First-principles data

WGa in No. 64
functional: r²SCAN
V/N: 17.3 Å³/atom